Calculated properties

We ran r2SCAN+rVV10 on the Pd$_{4}$InAl(010) surface (space group Pmn2$_{1}$, #31) and found that its surface formation energy is 1.8 J/m^2. We ran r2SCAN on the Co$_{3}$Ni$_{2}$BeGe$_{3}$(10-10) surface (space group P6$_{3}$/mmc, #194) and found that its surface formation energy is 1.5 J/m^2. When the MgPt$_{2}$Sn$_{3}$(221) surface (space group Pn-3m, #224) is calculated with r2SCAN, the surface formation energy is 0.9 J/m^2. When the TaVO$_{5}$(11-1) surface (space group C2/c, #15) is calculated with r2SCAN+U+rVV10 (remark: may be polar), the surface formation energy is 0.9 J/m^2.